| Compound | Case | Theory | Remark | Adsorption energy E$_{ads}$ of the reactant (negative = exothermic) [eV] | ΔE from infinitely separated reactants to infinitely separated products [eV] | E(separated products) − E(separated reactants) at the best site found [eV] | ΔE$_{rxn}$ from separated reactants to products still adsorbed on the surface [eV] | E$_{des}$ of the gas-phase product [eV] |
|---|---|---|---|---|---|---|---|---|
| OH-terminated α-cristobalite SiO$_{2}$(101) with 4.9 OH nm⁻² as single silanols | reaction O-BF2* + H2O → O-BF(OH)* + HF (co-reactant's ligand exchange; following O-H* + BF3 → O-BF2* + HF; the grafted B is bonded to one O of the surface), periodic cell with a 1.63 nm² cross section | HSE06-D3(BJ)//r²SCAN+rVV10 | not checked against measurements | -0.92 | 0.02 | -0.09 | -0.46 | 0.48 |